First-principles data

[LAK + Landauer transport] the Σ33 (441)[1-10] symmetric tilt grain boundary in bcc W (remark: the same calculation in r2SCAN missed its lab check): RA = 1.77 fΩ m², mean electron reflectivity = 55.6 %, conductance per area from the Landauer formula = 0.3146 ×10¹⁵ S/m²